Compound	Symmetry	System	Functional	Remark	Result	experiment
ScZn2 intermetallic	P-62m	magnesium substitutional on scandium, 1 in 9	PBEsol	-	density of states within about 0.4 eV of the Fermi level 0.516 states/eV per atom	-
HfAuAg	I4mm	neutral Ag vacancy, 27-atom cell	PBEsol	-	density of states within about 0.4 eV of the Fermi level 0.491 states/eV per atom	-
niobium tungsten molybdenum telluride (NbW2MoTe8)	P3m1	neutral antisite molybdenum on the tungsten sublattice (site 1 of 2), 36-atom cell	optB88-vdW	-	density of states within about 0.4 eV of the Fermi level 0.330 states/eV per atom	-
RuRhPt2Al4	P4mm	neutral Pt vacancy (next to 8 Al, 5 Pt and 1 Ru), 32-atom cell	TM	-	density of states within about 0.4 eV of the Fermi level 0.309 states/eV per atom	-
Ba2Al2P2N	I4/mmm	-	PBEsol	-	density of states within about 0.4 eV of the Fermi level 0.326 states/eV per atom	-
hexagonal Laves phase Be2W	-	-	TM	-	density of states within about 0.4 eV of the Fermi level 0.239 states/eV per atom	-
YNi2Ga intermetallic	P6_3/mmc	neutral antisite nickel on the yttrium sublattice, 32-atom cell	HSE06	-	density of states within about 0.4 eV of the Fermi level 0.465 states/eV per atom	-
Ti4Mo3 intermetallic	C2/m	-	HISS	-	density of states within about 0.4 eV of the Fermi level 0.887 states/eV per atom	-
In4Al2N5As	Cm	-	r2SCAN+SOC	-	density of states within about 0.4 eV of the Fermi level 0.062 states/eV per atom	-
BaAu4Bi intermetallic	F-43m	strontium substitutional on barium, 12.5% Sr	PBEsol	-	density of states within about 0.4 eV of the Fermi level 0.301 states/eV per atom	-
B2 RhAl	Pm-3m	Zn substituting for Rh, 1 in 32	PBEsol	-	density of states within about 0.4 eV of the Fermi level 0.345 states/eV per atom	-
Sc4Au3Sn intermetallic	R-3m	aluminum substitutional on tin, 1 in 4	r²SCAN	-	density of states within about 0.4 eV of the Fermi level 0.711 states/eV per atom	-
chromium arsenide (Cr2As)	P4/nmm	-	r2SCAN-L	-	density of states within about 0.4 eV of the Fermi level 1.179 states/eV per atom; spin polarisation near the Fermi level 41.66 %; largest spin moment on one atom 3.323 μB	ordered moment = 1.2 μB (for Cr, 77 K, Cr II site)
La6GeP2Te3	P-1	neutral antisite germanium on the phosphorus sublattice, 36-atom cell	PBEsol	-	density of states within about 0.4 eV of the Fermi level 0.363 states/eV per atom	-
α′-Ag3In	-	-	PBEsol	doubtful	density of states within about 0.4 eV of the Fermi level 0.314 states/eV per atom	-
hafnium niobium sulfide (Hf3NbS8)	P-3m1	neutral sulfur vacancy (site 2 of 4), 36-atom cell	r2SCAN+D3(BJ)	-	density of states within about 0.4 eV of the Fermi level 0.196 states/eV per atom	-
platinum bismuth selenide (Pt2BiSe3)	R-3m	lead substitutional on bismuth, 1 in 4	rVV10	-	density of states within about 0.4 eV of the Fermi level 0.452 states/eV per atom	-
Ti6CuGa2 intermetallic	P-62m	-	LDA	-	density of states within about 0.4 eV of the Fermi level 1.203 states/eV per atom	-
zirconium molybdenum silicide (Zr2Mo3Si4)	P2_1/c	neutral silicon vacancy (next to 5 Mo, 1 Si and 3 Zr), 36-atom cell	HSE06	-	density of states within about 0.4 eV of the Fermi level 0.435 states/eV per atom	-
strontium palladium silicide (SrPdSi3)	I4mm	germanium substitutional on silicon (5-fold site), 1 in 27	optB88-vdW	-	density of states within about 0.4 eV of the Fermi level 0.326 states/eV per atom	-
zirconium ruthenium antimonide (Zr5RuSb3)	P6_3/mcm	-	optB88-vdW	-	density of states within about 0.4 eV of the Fermi level 0.783 states/eV per atom	-
MgVF6	R-3	Cl substituting for F, 1 in 24	SOGGA	doubtful: the cells may differ in a second way, such as a distortion that only some of them made, so their differences needn't come from the stated change	density of states within about 0.4 eV of the Fermi level 0.491 states/eV per atom	-
Mg2MnPd3 intermetallic	P-3m1	neutral antisite palladium on the manganese sublattice, 36-atom cell	mBEEF	not the ground state	density of states within about 0.4 eV of the Fermi level 0.384 states/eV per atom; spin polarisation near the Fermi level -12.48 %; net spin moment of the cell 23.66 μB; largest spin moment on one atom 4.233 μB	-
zirconium rhodium germanide (Zr4RhGe)	I422	niobium substitutional on zirconium, 1 in 16	HSE06	-	density of states within about 0.4 eV of the Fermi level 0.736 states/eV per atom	-